1. CrB-type ZrSi, grain-boundary-free, perfectly rough surfaces (p = 0), orientationally averaged: r2SCAN + SOC + a Boltzmann size-effect model (remark: not checked against measurements; its bulk resistivity comes from a calculation that missed its lab check) thin-film resistivity at 295 K and 5 nm thickness 36.0 micro-ohm cm, thin-film resistivity at 295 K and 10 nm thickness 25.4 micro-ohm cm, thin-film resistivity at 295 K and 20 nm thickness 19.5 micro-ohm cm, thin-film resistivity at 295 K and 50 nm thickness 15.7 micro-ohm cm
2. NiSi (Pnma), freestanding nanowire (growth direction [010], diameter 0.8 nm), 14 atoms/cell, cell formula Ni7Si7: r2SCAN (remark: this method missed its lab check on elements' work functions; partly reconstructed from the ideal cut; magnetic here, unlike the bulk, perhaps spuriously) WF 4.56 eV
3. 4H-SiC (P63mc), B_i defect, lowest-energy state along the hop path: HSE06 (remark: a rival form or path lies close; not checked against measurements) minimum eigenvalue of the elastic dipole tensor P(q = +3), electron chemical potential at the VBM (positive for a defect that expands the host) -7.0 eV, elastic dipole tensor, middle principal component, q = +3, EF at VBM, positive if the defect expands the lattice 6.5 eV, P1 in the +3 charge state for EF = Ev (elastic dipole principal values ordered P1 ≥ P2 ≥ P3, positive for dilatation of the crystal) 6.5 eV
4. In-Ga-O in the amorphous phase (In:Ga at. ratio 3:1), In atom (bonded to 5 O at 2.04 to 2.13 Å), melt-quench model no. 1, without defects: r2SCAN (remark: such values missed their lab check, which had only other elements; a learned potential made the glass) ¹¹⁵In nuclear quadrupole coupling constant (C_Q) 269 MHz, asymmetry parameter η of the electric field gradient tensor 0.34
5. monoclinic (P21/c) Hf0.5Zr0.5O2 with Al on 6.25% of the cation sites, compensating vacancies on 1.56% of the O sites and uncompensated vacancies on 1.56% of the O sites, stress-free, one quasi-random Hf15Zr15Al2O62 cell: HSE06 on r2SCAN+rVV10 geometries (remark: not checked against measurements) relative energy with respect to the ferroelectric Pca2_1 phase -40.6 meV per formula unit
6. R-stacked MoSe2(top)/WSe2(bottom) bilayer in the AbA BcB registry, sites lettered from the bottom, anions in capitals, strained to a common lattice, doped by two symmetric gates, carriers at 300 K, atoms held fixed, steps are vacuum above minus below, each extrapolated to the plane midway between the outermost atoms: rev-vdW-DF2 with spin-orbit coupling (remark: the same calculation in r2SCAN+rVV10 missed its lab check) potential step at an electron density of 3×10¹³ cm⁻² -120.5 mV
7. cubic GaP, V_Ga-V_P associate, charge -3, spin 1/2, about Cs symmetry, nucleus: Ga with 3 P at 2.42 to 2.53 Å and 1 Ga at 2.82 Å, 3.46 Å from the atom with the most spin, mean of 2 alike: DD-PBE0 on HSE06 geometries Voronoi spin population of the atom 0.052 electrons
8. (110)-oriented germanium with hydrogen surface termination outside the reaction site, band of the Ge-H stretch of GeH bonded to three Ge (one mode per cell) at the reacting site after the step GeH3* → GeH* + H2(g) (at two bonded surface atoms (Ge-GeH3 and Ge-H)), computational cell 1.4 nm² in area: rev-vdW-DF2 (remark: the product may have lower forms) ω_harm 1975 cm^-1
9. amorphous In-Ga-Zn oxide (In:Ga:Zn = 2:1:1), O atom (bonded to 3 In and 1 Zn; 3.13 Å from the defect) at interstitial H (charge -1; as a hydroxyl; nearest metals Ga at 2.4 Å, Zn at 2.5 Å, In at 2.6 Å, Zn at 2.7 Å and Ga at 3.1 Å): LAK on r2SCAN geometries (remark: such values missed their lab check; a learned potential made the glass; metals trap two of the electrons, and in HSE06 such forms are almost never as stable as charge +1; includes a lasting rearrangement of the glass) ¹⁷O quadrupole coupling constant (C_Q) -1.77 MHz
10. H-terminated Si(111) with one H per top-layer Si atom, etch step (*Si)2SiBr2 + Br(g) → (*Si)SiBr3 + *Si• (Br• breaking the Si-Si back bond; once the site has reacted with 1 HBr), periodic surface cell, 1.15 nm² in area: rev-vdW-DF2//r2SCAN+rVV10 (remark: r2SCAN+rVV10 missed its lab check on barriers; its electronic state is in doubt; semilocal DFT tends to lower or remove radicals' barriers; the path was followed in a higher electronic state; the saddle covers only a later part of the step; the saddle covers only part of the step) energy barrier for the back reaction 0.18 eV
11. aqueous S²⁻, singlet; ligand, in any protonation state: sulfide: ωB97M-V/SMD//B3LYP-D4 with no outer waters E(HOMO) -6.137 eV, LUMO energy (may be a diffuse state) 2.014 eV, ΔG_solv (implicit solvent) -923.0 kJ/mol
12. O diffusion along the Σ3 (110) twist grain boundary in bcc Mo: RPBE (remark: the same calculation in r2SCAN missed its lab check) ΔE_seg (reference: most stable solute site in bulk Mo, negative = segregation favored) -1.37 eV
13. gaseous RhMe(CO), name: carbonyl(methyl)rhodium: ωB97M-V//ωB97X-D3(BJ) proportion of Rh 5s character in the extra electron's orbital in the optimised anion structure 43 %, proportion of Rh 4d character in the extra electron's orbital in the optimised anion structure 41 %, proportion of C 2p character in the extra electron's orbital in the optimised anion structure 14 %, r_rms (added-electron orbital, anion at its optimized geometry) 1.8 Å
14. bare W(110), Si atom (in C3H9Si; bonded to 3 C, and to 3 W of the surface) of the adsorbed product of the step SiMe3(NMe2) → SiMe3* + NMe2*, coverage 0.88 per nm²: RPBE ΔSCF on r2SCAN+rVV10 geometries (remark: its lab check passed, but had no case like this; the product may have lower forms) Si 2p3/2 core-electron binding energy (CEBE) from EF on a scale anchored to one measured line 99.94 eV
15. polar orthorhombic (Pca21) Hf0.5Zr0.5O2 with La on 6.25% of the cation sites and compensating vacancies on 1.56% of the O sites, (111) film at 0% biaxial strain, one quasi-random Hf15Zr15La2O63 cell, uniform polarization reversal through the tetragonal structure: LDA (remark: the same calculation in r2SCAN+rVV10 missed its lab check; the tetragonal structure is distorted; real films switch at far lower fields) ideal coercive field from the steepest point of the switching energy profile, forward 18.5 MV/cm, Ec,int from the path's maximum slope, backward direction 12.4 MV/cm
16. the aqueous cleavage of the Si-O bond of Si(OH)2-O in the ring Si(OH)2O(SiH2O)2 (a cluster model of strained SiO2) by HF, 3 further explicit waters, etchant at 1 mol/L, associative path: ωB97M-V/SMD//B3LYP-D4 (remark: this method missed its lab check) electronic energy of the reactant complex relative to the isolated reactants -33.4 kJ/mol, electronic energy change from the isolated reactants to the first TS (silicon–fluorine bond formation and 2 hydrogen transfers) -10.5 kJ/mol, Eel(adduct intermediate) − Eel(separated reactants) -24.7 kJ/mol, electronic energy of TS2 (Si-O bond cleavage and H transfer) relative to the separated reactants -11.7 kJ/mol, electronic energy of the product complex relative to the isolated reactants -63.3 kJ/mol
17. an O vacancy in amorphous Ga-Zn oxide (Ga:Zn = 5:1): r2SCAN (remark: a learned potential made the glass; probably too shallow; leaves out levels buried in the valence band) σ_sites of the occupied KS defect level, charge 0 0.29 eV
18. Ti on Zn's site with added H near the interface of amorphous HfO2 on amorphous InGaZn4O7, 2.0 Å into the amorphous InGaZn4O7 from interface 1: r2SCAN (remark: one site in one model; binding against interstitial H probably comes from the glass's unlike sites, not an attraction; an unsure charge correction; not checked against measurements) H dissociation energy to interstitial H 5.8 Å into a-InGaZn4O7, EF at mid-gap of a-InGaZn4O7 0.53 eV
19. tetragonal SrTiO3, V_Sr defect, charge -2, atom: O with 2 Ti at 1.91 to 1.95 Å and 3 Sr at 2.61 to 2.78 Å, 2.9 Å from the defect: r2SCAN ΔSCF (remark: such values missed their lab check) oxygen 1s core-electron binding energy minus its value at the same site in the defect-free lattice 0.08 eV, O 1s core-level shift with respect to the site-averaged pristine bulk value 0.07 eV, initial-state contribution to the O 1s core-level shift relative to the same site in the perfect crystal 0.08 eV, core-hole screening component of the oxygen 1s XPS chemical shift vs. the same crystallographic site in the defect-free crystal 0.00 eV
20. low-density a-InGaZnO4 (ρ = 5.53 g/cm³), O atom (of a hydroxyl; neighbours In at 2.19 Å (which has 6 O), In at 2.20 Å (6 O); H at 0.965 Å; 0.97 Å from the defect) at interstitial H (charge +1; as a hydroxyl; nearest metals In at 2.7 Å, In at 2.7 Å, Ga at 2.9 Å, In at 3.6 Å and Ga at 4.0 Å): r2SCAN with half a core hole (remark: such values missed their lab check; a learned potential made the glass) oxygen K-edge absorption threshold shift ΔE relative to the same atom in the absence of the defect 1.61 eV, O K-edge NEXAFS centroid shift referenced to the same atom without the defect 1.26 eV
21. Se-substitutional Ti in freestanding ML 2H-MoSe2: HSE06 (remark: a charge is only barely stable; such values missed their lab check) acceptor level (0/−1) above Ev 1.88 eV, acceptor level (0/−1) below Ec 0.09 eV, vacuum-aligned ε(0/-1) -3.84 eV
22. a free-standing (10-10) film of 6 cation layers cut from wurtzite (P63mc) ZnO, 2×1 cell, with 3 HF taken up on each face per 34 Å² cell: r2SCAN+rVV10 (remark: not checked against measurements) cation interlayer relaxation Δd_1,2 vs. bulk (counted from the surface inward, top and bottom averaged) 2.1 %, cation interlayer relaxation Δd_2,3 vs. bulk (counted from the surface inward, top and bottom averaged) 0.2 %, cation interlayer relaxation Δd_3,4 vs. bulk (counted from the surface inward, top and bottom averaged) 0.1 %
23. isolated slab with 5 metal-atom layers built from bulk P42/nmc Hf0.5Zr0.5O2 in the (101) orientation, Miller indices referred to a 3.6 × 3.6 × 5.2 Å cell, alternating Hf and Zr planes, 6 H2O adsorbed per 45 Å² cell on each surface: one-shot HSE06 on r2SCAN+rVV10 orbitals and geometries (remark: the same calculation in r2SCAN+rVV10 missed its lab check) surface energy σ (mean of both faces, relative to the crystal and free H2O at 0 K) -0.6 J m⁻², adsorption energy per H2O relative to the bare film (negative if favorable) -0.831 eV
24. acetylacetonate-loss step Al(C5H7O2)(CH3)* → Al(CH3)* + C5H7O2* on CoAl(110) (mixed Al/Co termination), acac: acetylacetonate: rev-vdW-DF2 (remark: the saddle has no imaginary mode on a rigid slab; DFT didn't follow the whole path) dTS(Al-O), breaking bond 2.35 Å, net Bader charge of the adsorbate at the transition state -1.05 e, zero-point energy contribution to the forward activation barrier -0.04 eV